Simulation summary

According to r2SCAN+U, Mo2MgBa3O9 (C2) has an electric field gradient V_zz at Mg of 0.159 ×10²¹ V/m², an EFG asymmetry parameter η at the Mg site of 0.28, an abs(C_Q) for Mg of 0.764 MHz, a highest Mg NQR frequency of 0.226 MHz, an electric field gradient V_zz at Mo of -4.48 ×10²¹ V/m² and an EFG asymmetry parameter η at the Mo site of 0.28.
At the r²SCAN level, InY2B2 (Cmmm) shows an electric field gradient V_zz at B of -1.17 ×10²¹ V/m², an EFG asymmetry parameter η at the B site of 0.33, an abs(C_Q) for B of 1.15 MHz and a highest B NQR frequency of 0.584 MHz.
At the r2SCAN+rVV10 level, TaNb2Te4Se2 (P3m1) shows an electric field gradient V_zz at Ta of -16.9 ×10²¹ V/m², an EFG asymmetry parameter η at the Ta site of 0.00, an abs(C_Q) for Ta of 1295 MHz and a highest Ta NQR frequency of 278 MHz.
At the r2SCAN+rVV10 level, UBi2Tl2S6 (C2/m) shows an electric field gradient V_zz at Tl of -6.86 ×10²¹ V/m², an EFG asymmetry parameter η at the Tl site of 0.12, an electric field gradient V_zz at Bi of -3.85 ×10²¹ V/m², an EFG asymmetry parameter η at the Bi site of 0.43, an abs(C_Q) for Bi of 39.3 MHz and a highest Bi NQR frequency of 6.46 MHz.
According to r2SCAN+rVV10, C2H6ClN3OS (P21/c) has an electric field gradient V_zz at O of -13.3 ×10²¹ V/m², an EFG asymmetry parameter η at the O site of 0.86, an abs(C_Q) for O of 8.21 MHz, a highest O NQR frequency of 2.22 MHz, an electric field gradient V_zz at S of 18.4 ×10²¹ V/m² and an EFG asymmetry parameter η at the S site of 0.72.
At the r2SCAN+rVV10 level, ScCe3K4S8 (R-3m) shows an electric field gradient V_zz at Sc of 0.42 ×10²¹ V/m², an EFG asymmetry parameter η at the Sc site of 0.00, an abs(C_Q) for Sc of 2.22 MHz and a highest Sc NQR frequency of 0.476 MHz.
At the r²SCAN level, IrEuSi3 (I4mm) shows an electric field gradient V_zz at Eu of 4.34 ×10²¹ V/m², an EFG asymmetry parameter η at the Eu site of 0.00, an abs(C_Q) for Eu of 94.9 MHz and a highest Eu NQR frequency of 28.5 MHz.
At the r2SCAN+rVV10 level, Ba2SiS4 (Pnma) shows an electric field gradient V_zz at Si of 0.55 ×10²¹ V/m² and an EFG asymmetry parameter η at the Si site of 0.16.